First-principles data

a parallel bilayer of BN midway between Ab Bc and Ab Ca stacking (under a vertical pressure of 4 GPa, sites lettered from the bottom, anions in capitals) was studied in optB86b-vdW (remark: not checked against measurements; sensitive to the choice of valence shells), where its energy (enthalpy) relative to Ab Bc stacking equals 9.24 meV per unit cell and its d_int (distance between the layers' facing atomic planes) equals 3.055 Å.